Simulation summary

DFT (r2SCAN) gives silicon-site indium (next to 8 Nb and 2 Si) in monoclinic TaNb4Si3 [C2/c] (1 in 12) a substitution energy of 2.8 eV. BEEF-vdW gives Pb substituting for Hf (site 1 of 2) in Hf2TaNb3N6 [P3m1] (1 in 8) (remark: doubtful: it includes the strain energy of another functional's geometry) a substitution energy of 7.1 eV.